DFT results

OH-terminated m-HfO₂(1̄11) (terminal OH: 2.3 nm⁻², bridging OH: 2.3 nm⁻²), surface Hf atom (bonded to 6 O, and to O of the adsorbate; 1.5 Å below the adsorbate-free surface's top heavy atom; one of 2 alike) beside intact adsorbed acetylacetone (enol), adsorbed at an areal density of 0.76/nm² by PBEsol ΔSCF on r2SCAN+rVV10 geometries (remark: its lab check passed, but had no case like this; at best metastable, as a reacted form is lower; a bond of the surface opens; less sure for a transition metal in a compound) -> Hf 4f7/2 relative binding energy (substrate line set to zero) 0.03 eV